Calculated properties

the reaction SiH3CH3* → SiH2CH3* + H* on Co/Si-terminated CoSi(100) precovered with 3.4 CO per nm², 1.17 nm² cell | rev-vdW-DF2 (remark: this method missed its lab check on clean surfaces' barriers) | activation energy from the adsorbed reactant 0.21 eV | reverse activation barrier from the separately adsorbed products 0.40 eV | transition-state energy referenced to the vapour-phase reactant -1.20 eV
hexagonal gallium(III) nitride, silicon–iron defect pair ($\mathrm{Si_{Ga}}$–$\mathrm{Fe_{Ga}}$), charge 0, C1 symmetry, local vibrational mode: the 2nd highest of 8, mainly a stretch of N-Si | DFT-r2SCAN (remark: may lie within the host's longitudinal optical band) | fractional contribution to the mode's kinetic energy from the larger contributor of 2 nitrogen atoms 1.79 Å from the defect's silicon 0.49 | fractional contribution of the defect's silicon atom to the kinetic energy of the mode 0.21 | fraction of the mode's kinetic energy on an N atom 1.79 Å from the defect's Si (smaller fraction of 2 such atoms) 0.05 | angle of the mode eigenvector to the crystallographic c axis at the defect's silicon atom 82 degrees
OH-terminated α-cristobalite SiO$_{2}$(101) with 4.9 OH nm⁻² as single silanols, reaction Al-O-H* + GaMe3 → Al-O-GaMe2* + CH4 (next cycle's ligand exchange; following O-H* + AlMe3 → O-AlMe2* + CH4 and then O-AlMe2* + H2O → O-AlMe(OH)* + CH4 and then O-AlMe(OH)* + H2O → O-Al(OH)2* + CH4; the grafted Al is bonded to one O and one OH of the surface), in-plane supercell area of 1.63 nm² | r²SCAN+rVV10 (remark: this method missed its lab check on barriers; the reference surface relaxed to a lower form; the starting fragment isn't quite the equation's) | activation energy from the adsorbed state 0.49 eV | energy of the activated complex with the isolated reactants taken as zero -0.63 eV | ΔE‡_rev (adsorbed products → TS) 1.59 eV
a-HfO$_{2}$ with OH coverage of 6.7 nm⁻², O atom (in C4H13HfN2O; bonded to H and Hf; accepting 2 H bonds from O) of the adsorbed product of the step O-Hf(NMe2)3* + H2O → O-Hf(NMe2)2(OH)* + HNMe2 (earlier: Hf(NMe2)4 binds at O-H and loses NMe2 as HNMe2), adsorbed at a surface density of 0.84 × 10¹⁴ per cm² | HSE06 ΔSCF on r²SCAN+rVV10 geometries (remark: its lab check passed, but had no case like this; one small patch, and a learned potential made the glass; the product may have lower forms) | binding energy E$_{b}$ of the oxygen 1s level with respect to the vacuum level of the surface without adsorbates (calibrated to one measured line) 536.03 eV | oxygen 1s core-electron binding energy shift (ΔCEBE) from the same level in the substrate 1.68 eV
single C atom inserted into amorphous Ta$_{36}$Si$_{14}$N$_{50}$, zero-point energy omitted, average of the model structures | RPBE on rescaled r²SCAN geometries (remark: not checked against measurements; a cell of the glass isn't fully settled; a most stable site has a host atom moved to another place, and a lower one may have been missed; a learned potential made the glass) | solution energy per atom at the lowest-energy site, referenced to diamond -0.09 eV
zirconium orthosilicate (space group I4$_{1}$/amd), lanthanum–fluorine defect pair ($\mathrm{La_{Zr}}$–$\mathrm{F_{O}}$), charge +1, spin 1/2, about C1 symmetry, nucleus: O with 1 Si at 1.66 Å and 2 Zr at 2.21 to 2.30 Å, 2.26 Å from the atom with the most spin | DD-PBE0 on HSE06 geometries (remark: the defect's images may have set the spin's place) | isotropic ¹⁷O hyperfine constant A$_{iso}$ -54.4 MHz | anisotropic ¹⁷O hyperfine coupling constant b (A∥ = a + 2b) -58.0 MHz | integrated spin magnetization in the atom's Voronoi volume 0.348 electrons
the reaction Hf(CH2)(CH3)* → Hf(CH3)* + CH2* on Hf/N-terminated HfN(100) | rev-vdW-DF2 (remark: this method missed its lab check) | activation energy from the adsorbed reactant 1.59 eV
interstitial H in amorphous Sn-Zn oxide (Sn:Zn = 1:1), mean over 4 sites with 1 Sn around the site | DFT-HSE06 (remark: a learned potential made the glass; probably too shallow; leaves out levels buried in the valence band) | occupied Kohn-Sham level of H relative to the CBM, charge state -1 -1.89 eV
adsorbate-free β-Si$_{3}$N$_{4}$(0001), Si atom (bonded to 2 C and 2 N, and to N of the surface) of intact adsorbed SiMe2(NMe2)2, adsorbed at a surface density of 0.67 × 10¹⁴ per cm² | HSE06 ΔSCF on r²SCAN+rVV10 geometries (remark: not checked against measurements; the surface is metastable, as it has a lower form; at best metastable, as a reacted form is lower) | Si 2p3/2 binding energy shift with respect to Si bound to 2 N and 2 C in gas-phase bis(dimethylamino)dimethylsilane 1.91 eV
a bilayer of GaSe-type Ga2SeTe (Se-Ga-Ga-Te from the bottom) on SnSe2 in AbC BccB stacking, sites lettered from the bottom, anions in capitals, strained to a common lattice | HSE06-D3(BJ) on r²SCAN+rVV10 geometries (remark: not checked against measurements) | electrostatic potential offset between vacuum plateaus (top minus bottom) 384.7 mV
antipolar orthorhombic (Pbca) HfO2 with Al on 6.25% of the cation sites and W on 3.12% of the cation sites, stress-free, one quasi-random Hf29Al2WO64 cell | r²SCAN+rVV10 | average volume per cation 32.39 Å³
penetration of atomic phosphorus into the aluminum-terminated (100) surface of RuAl, P coverage 1.4 nm⁻², inward, lowest-energy surface site → lowest-energy site at 2.15–4.3 Å depth | RPBE on rescaled rev-vdW-DF2 geometries (remark: not checked against measurements; the saddle leads to a state with a displaced host atom) | effective barrier for the overall process, ZPE not included 4.02 eV
amorphous InZnO_x (In/Zn = 5/1), In atom (bonded to 4 O; to 5 O without the defect; 1.88 Å from the defect) at an O vacancy (charge 0; the missing O was bonded to 3 In; nearest metals In at 1.6 Å, In at 1.9 Å, In at 2.1 Å, In at 3.6 Å and In at 3.6 Å) | HSE06 on r²SCAN geometries (remark: such values missed their lab check, which had only other elements; a learned potential made the glass) | nuclear quadrupole interaction constant C_Q(¹¹⁵In) 294 MHz
the product complex of the gas-phase ligand exchange V(N(CH3)2)4 + AlCl3 → V(N(CH3)2)3Cl + Al(N(CH3)2)Cl2, doublet | ωB97X-D3(BJ) | d(Al–N) for the bond formed by the reaction 1.89 angstrom | Al-N MBO (bond formed on reaction) 0.73
polar orthorhombic (Pca21) Hf0.5Zr0.5O2, (011) film at +3% biaxial strain, one quasi-random Hf16Zr16O64 cell, uniform polarization reversal with the polar and spacer layers swapping roles | r²SCAN+rVV10 (remark: this method missed its lab check; real films switch at far lower fields) | forward-switching intrinsic E$_{c}$, from the steepest gradient of the energy–polarization path 10.5 MV/cm | intrinsic E$_{c}$ from the steepest slope of the path (backward) 8.5 MV/cm
Al1 Hf1 (space group Cmcm), vacancy–nitrogen defect pair ($\mathrm{V_{Al}}$–$\mathrm{N_{i}}$), in a hole beside the vacant site | PBEsol + defect scattering theory (remark: not checked against measurements) | direction-averaged residual resistivity per atomic percent in the dilute limit 31.2 μΩ cm per at.%
bare (001) surface of C54-TiSi$_{2}$, N atom (in C2H6N; bonded to 2 C, and to Ti of the surface) of reacted ZrCp(NMe2)3 (split into C9H17N2Zr (on Si and Ti) and C2H6N (on Ti)), adsorbed at a surface density of 0.64 × 10¹⁴ per cm² | RPBE ΔSCF on r²SCAN+rVV10 geometries (remark: not checked against measurements; the thin slab distorts; the surface is metastable, as it has a lower form; other products may be lower) | core-level N 1s binding-energy shift (relative to N bonded to 2 C and Zr in gaseous ZrCp(NMe2)3, a mean over 3 such atoms, after adding the adsorbate-free surface's work function) -1.26 eV
Al1 C1 Ta2 (space group P6$_{3}$/mmc), N bound to the Ta vacancy, N coordination: 3 Al + 1 Ta, incl. E$_{f}$ of the Ta vacancy, μ_N from N$_{2}$(g), μ_Ta from elemental Ta | PBEsol on rescaled r²SCAN geometries (remark: not checked against measurements; a site further from the vacancy may bind it more) | solution energy without ZPE correction 2.81 eV | energy of dissolution (r2SCAN ZPVE included) 2.85 eV
bare Mo(110) surface, band of the scissor of CH2 bonded to C and two Mo (one mode per cell) at the reacting site after the step Et* → CH2=CH2* + H* (earlier: Et is adsorbed alone), in-plane cell area of 1.1 nm² | rev-vdW-DF2 (remark: not checked against measurements; the product may have lower forms) | out-of-plane IR intensity per cell 2.1 km/mol
bare CoSi2(111), ending in a Si-Co-Si trilayer, ordered monolayer of the thiol C8H18S (R-SH → RS* + ½ H2, R = octyl), 3.28 molecules per nm², 2 per cell | BEEF-vdW on rev-vdW-DF2 geometries (remark: not checked against measurements) | monolayer formation energy per molecule from the uncoated substrate and the vapor (negative values favorable) -1.63 eV | work function Φ of the uncoated substrate 5.37 eV
V_Si near the nitrided SiO$_{2}$/4H-SiC interface on the polar faces, 5.8 Å into the 4H-SiC from interface 1, the Si face, (0001), of 4H-SiC against nitrided SiO2, at a site bonded to 4 C | DFT-HSE06 (remark: one site in one model) | net magnetic moment (spin only) in charge state -3 1 Bohr magnetons | smallest C-C interatomic distance across the vacant site (charge state -3) 3.17 angstrom | maximum Hirshfeld spin moment on a single atom (C), charge state -3 0.53 Bohr magnetons
gaseous GeH2FCl, name: chlorofluorogermane | G0W0@ωB97X-D3(BJ)//ωB97X-D3(BJ) | ionisation energy of occupied level 1, counted from the highest, degenerate levels grouped 12.1 eV | ionisation energy of occupied level 2, counted from the highest, degenerate levels grouped 12.4 eV | ionisation energy of occupied level 3, counted from the highest, degenerate levels grouped 13.5 eV | ionisation energy of occupied level 4, counted from the highest, degenerate levels grouped 13.7 eV | ionisation energy of occupied level 5, counted from the highest, degenerate levels grouped 15.4 eV | ionisation energy of occupied level 6, counted from the highest, degenerate levels grouped 15.6 eV
F on O's site in amorphous Ga-Zn oxide (Ga:Zn = 1:5), at an O site originally bonded to Zn at 1.93 Å, Zn at 1.95 Å, Zn at 1.95 Å, Zn at 2.02 Å | DFT-HSE06 (remark: a learned potential made the glass; not checked against measurements; one site in one model) | Fermi level, counted upwards from the conduction band minimum, at which the ion takes two electrons and parts into a neutral O vacancy and a distant ion (charge +1) -0.08 eV
AlH(CH$_{3}$)$_{2}$* → AlH(CH$_{3}$)* + CH$_{3}$* on Al/Sc-terminated Al$_{3}$Sc(111) with 10.3 Sc/nm² preadsorbed, in-plane cell area 1.16 nm² | rev-vdW-DF2 (remark: this method missed its lab check on clean surfaces' barriers; the program warned about an electronic state; further bonds break past the saddle) | transition-state energy referenced to the vapour-phase reactant -2.49 eV
reaction Ir(C2H4)2(Cp)* → Ir(C2H4)(Cp)* + C2H4* on Ir(211) precovered with 5.5 H per nm², in-plane cell area 1.82 nm² | optB88-vdW//rev-vdW-DF2 (remark: the same calculation in rev-vdW-DF2 missed its lab check on clean surfaces' barriers; an adsorbate's ring lies on the surface, and has nearly left its metal) | activation energy from the adsorbed reactant 0.38 eV
elementary step RuCl2(CO)3* → RuCl2(CO)2* + CO* on Ru/Si-terminated RuSi(110) in the CsCl structure, precovered with 14.4 Si nm⁻², lateral cell area: 0.97 nm² | r²SCAN+rVV10//rev-vdW-DF2 (remark: the same calculation in rev-vdW-DF2 missed its lab check on clean surfaces' barriers; the barrier may be too high, as the path starts above the reactants' lowest state; only an estimate, as no saddle converged) | transition-state energy referenced to the vapour-phase reactant -1.49 eV | ΔΔE_TS (covered − clean, each vs. gas phase) 1.41 eV
Nb_2 cluster on TiN(111) with NH at 100% of the next-layer N sites, no chemical reaction with the support | DFT-PBEsol (remark: the same calculation in r2SCAN+rVV10 missed its lab check; rests on an intact structure that is metastable against reacting with the surface; an idealized termination) | heaped or upright form energy, taken relative to the flat-lying form 3.17 eV
As vacancy with extra N near the Ga-terminated GaAs(001)/Al$_{2}$O$_{3}$ interface, 1.7 Å inside GaAs from interface 1, the cation-terminated top GaAs (001) surface capped by Al$_{2}$O$_{3}$ | TASK (remark: one site in one model; shallow levels aren't counted) | thermodynamically stable charge state for E$_{F}$ at the GaAs valence band maximum 0.00 e | stable charge q at the GaAs conduction-band edge Fermi level position -1 e
amorphous Ga-Zn oxide (Ga:Zn = 5:1), Ga atom (bonded to 4 O; 2.71 Å from the defect) at an O vacancy (charge +2; the missing O was bonded to 3 Ga; nearest metals Ga at 1.7 Å, Ga at 2.4 Å, Ga at 2.7 Å, Ga at 2.9 Å and Ga at 3.2 Å) | DFT-r2SCAN (remark: not checked against measurements; a learned potential made the glass; without the cell's charged background, about 0.2 eV higher per unit of positive charge; with the core hole its sign may differ) | initial-state contribution to the Ga 1s binding energy shift from the average over Ga atoms in the defect-free film 0.14 eV | initial-state Ga 1s core-level binding energy shift relative to the same atom in the defect-free structure 0.29 eV
reactant adduct of the vapor-phase abstraction step Ta(CH$_{3}$)$_{3}$Cl$_{2}$ + OH → Ta(CH$_{2}$)(CH$_{3}$)$_{2}$Cl$_{2}$ + H$_{2}$O, spin doublet | r²SCAN-D4//ωB97X-D3(BJ) (remark: not checked against measurements) | enthalpy relative to the separated reactants at 298 K -208.9 kJ/mol
diamond-cubic Ge (space group Fd-3m), P on Ge's site next to a vacancy of Ge, net spin 1 μB at charge -2 and 0 μB at charge -3 | HSE06 + one-dimensional multiphonon theory (remark: less sure for a partly filled level; other routes probably dominate; such values missed their lab check badly, and real capture can be far faster) | direct non-radiative multiphonon capture cross-section for electrons at 300 K, defect initially in charge state -2 2.6e-17 cm² | direct non-radiative multiphonon capture cross-section for electrons at 150 K, defect initially in charge state -2 2.7e-18 cm² | direct non-radiative multiphonon capture cross-section for electrons at 450 K, defect initially in charge state -2 6e-17 cm² | electron capture coefficient C$_{n}$ at 300 K by direct multiphonon capture, initial charge state -2 6.5e-10 cm³/s | thermal activation energy of σ$_{n}$ near 300 K, electron capture at q = -2 0.07 eV
osmium monosilicide (space group Pm$\bar{3}$m), freestanding [100]-oriented nanowire, 1.52 nm in diameter,, 42-atom Os$_{21}$Si$_{21}$ repeat unit, axial transport at 300 K | RPBE on rescaled r²SCAN geometries (remark: not checked against measurements) | ballistic Landauer conductance at μ − E$_{F}$ = -0.2 eV 16.3 G₀ | ballistic Landauer conductance at μ − E$_{F}$ = -0.1 eV 14.9 G₀ | ballistic Landauer conductance at μ − E$_{F}$ = +0.1 eV 12.9 G₀ | ballistic Landauer conductance at μ − E$_{F}$ = +0.2 eV 13.6 G₀